Compound; Space group; Case; Method; Remark; Result
M-type TaLuO₄; -; Cd replacing Ta, with 25% cadmium; DD-RSH-CAM; -; "computed largest energy gap near the Fermi level 2.465 eV; computed energy of the lowest unoccupied state relative to the highest occupied state 1.200 eV; net spin magnetic moment per cell 3 μ_B; largest atomic spin magnetic moment 0.762 μ_B"
SrRhBi; P21/m; (010) surface, 6.8 Å film; HSEsol; -; computed band-gap energy 0.00 eV
Sr₂H₃B₅O₁₁; C2; F replacing O (site 6 of 6), sublattice concentration 1/22; r2SCAN+rVV10; doubtful: the result may have an error that comes from the set-up or the analysis; largest atomic spin magnetic moment 0.045 μ_B
ScSeS(100); P2₁; slab thickness = 11.0 Å; r2SCAN+D3(BJ)-ATM; doubtful: the cell's symmetry or starting geometry may have kept it from a lower structure; N(E) within ~0.2 eV of E_F 0.067 states/eV per atom
wurtzite MgSe; -; neutral interstitial Se, 36-atom simulation cell; DFT-r2SCAN; -; greatest distance moved by any host atom 1.276 angstrom
intermetallic CuAu₃Li₁₆; I4/m; -; MACE-MPA-0 (machine-learned potential); -; "polycrystalline shear modulus in the Voigt-Reuss-Hill approximation 10.68 GPa; modulus of elasticity (Hill average) 28.22 GPa; C11 41.65 GPa; C12 12.03 GPa; C13 22.63 GPa; C33 40.57 GPa"
zirconium titanium carbide (ZrTi₅C₆); C2/m; neutral Ti vacancy (site 2 of 3), vs. pure elements, 36 atoms/cell; optB88-vdW; doubtful: it includes the strain energy of another functional's geometry; defect formation energy 8.51 eV
scheelite-type ScLiF₄(001); -; slab thickness = 10.0 Å; r2SCAN+rVV10; -; surface energy 0.68 J/m2